Simulation summary

Calculations on an ordered monolayer of the thiol C11H24S (R-SH → RS* + ½ H2, R = undecyl) on Co(0001) (clean surface) (packing density 5.44 molecules/nm², 2 per supercell) with optB88-vdW on rev-vdW-DF2 geometries (remark: not checked against measurements; uncertain by about 0.2 μB) yield a coating-induced spin moment change of the ferromagnetic slab of -0.5 μB per molecule.